DFT results

| Crystal | Space group | Case | Theory | Remark | Result |
|---|---|---|---|---|---|
| lithium manganese oxide LiMn<sub>4</sub>O<sub>8</sub> | No. 166 | - | DFT (LDA) | - | maximum local spin moment 2.529 Bohr magnetons |
| magnesium zinc oxide Mg<sub>3</sub>Zn<sub>2</sub>O<sub>5</sub> | No. 166 | - | DFT-PBE | - | elastic stiffness coefficient c<sub>13</sub> 80.04 GPa; elastic stiffness coefficient c<sub>33</sub> 309.1 GPa; elastic stiffness coefficient c<sub>44</sub> 70.65 GPa |
| Ti<sub>4</sub>Al<sub>2</sub>CN | No. 164 | - | DFT-r2SCAN | - | N(E) within ~0.2 eV of E<sub>F</sub> 0.428 states/eV per atom |
| platinum nickel silicide PtNi<sub>3</sub>Si<sub>4</sub> | No. 146 | - | DFT-r2SCAN | - | length of lattice vector a 6.497 Å; cell parameter along the c axis 7.900 Å; crystal density 8.341 g/cm³; average nearest-neighbor distance 2.358 Å |
| Ag6InSn | P4/mmm | - | DFT-PBEsol | - | length of lattice vector a 4.156 Å; cell parameter along the c axis 8.315 Å; crystal density 10.18 g/cm³; average nearest-neighbor distance 2.932 Å; shortest In–neighbor distance in the first coordination shell 2.930 Å; longest In bond length in the first coordination shell 2.939 Å |
| Pb<sub>4</sub>HgSeTe<sub>4</sub> | No. 160 | - | GFN1-xTB (tight binding) | - | Voigt–Reuss–Hill shear modulus 40.51 GPa; Hill-averaged Young's modulus 105.5 GPa; elastic stiffness coefficient c<sub>11</sub> 136.8 GPa; elastic stiffness coefficient c<sub>12</sub> 46.13 GPa; elastic stiffness coefficient c<sub>13</sub> 79.24 GPa; elastic stiffness coefficient c<sub>33</sub> 118.0 GPa |
| AlBNAs | No. 187 | +1% biaxial strain in the (0001) plane | HSE06@PBE | - | theoretical E<sub>g</sub>^dir 1.350 eV |
| intermetallic Co<sub>2</sub>PtNi<sub>9</sub> | No. 123 | - | EAM (force field) | - | mean atomic volume 11 Å^3/atom |
| strontium lead titanium oxide SrPbTi<sub>2</sub>O<sub>6</sub> | No. 121 | - | DFT-PBE | doubtful | hole eff. mass (directional harmonic avg.) 1.749 m₀ |
| zirconium titanium oxide ZrTi<sub>3</sub>O<sub>8</sub> | No. 8 | +2.4% biaxial strain in the (100) plane, other dimensions held | DFT-PBE | doubtful | hole eff. mass (directional harmonic avg.) 7.362 m₀ |
| HgGeSb<sub>2</sub> | No. 160 | -0.8% uniaxial strain along [0001] | DFT-PBEsol | - | length of lattice vector a 4.507 Å; cell parameter along the c axis 21.52 Å; crystal density 6.801 g/cm³; average nearest-neighbor distance 2.684 Å; shortest Sb–neighbor distance in the first coordination shell 2.625 Å; longest Sb bond length in the first coordination shell 2.816 Å |
| Zr<sub>8</sub>CN<sub>7</sub> | No. 12 | +1.2% uniaxial strain along [100] | PET-MAD-S 1.6 (machine-learned potential) | - | mean atomic volume 12 Å^3/atom |
| intermetallic LiIr | No. 187 | - | DFT-PBE | doubtful | crystal density 12.23 g/cm³; average nearest-neighbor distance 2.666 Å |
| Tl<sub>2</sub>CoSiO<sub>4</sub> | No. 7 | - | PBE+U | - | E<sub>form</sub> -1.9 eV/atom |
| Sc2Ag2Sn | P4/mbm | - | PET-OMat-S (machine-learned potential) | - | E<sub>form</sub> -0.4 eV/atom |
| Ga<sub>2</sub>S<sub>2</sub>Te | No. 109 | +1.2% biaxial strain in the (001) plane | HSE06@PBE | - | theoretical E<sub>g</sub>^dir 3.102 eV |